{"formula": "SiMe2Cl2 adsorbed on amorphous SiO2 with 4.1 OH per nm²", "case": "coverage 0.69 per nm², intact", "xc": "r2SCAN+rVV10", "remark": "this method missed its lab check; one small patch, and a learned potential made the glass; the surface is metastable, as it has a lower form", "energy of adsorption, negative when adsorption is favorable [eV]": -0.78}
{"formula": "MeSH adsorbed on bare α-Al2O3(0001)", "case": "coverage 0.73 per nm², intact", "xc": "RPBE-D3//r2SCAN+rVV10", "remark": "not checked against measurements", "energy of adsorption, negative when adsorption is favorable [eV]": -1.23}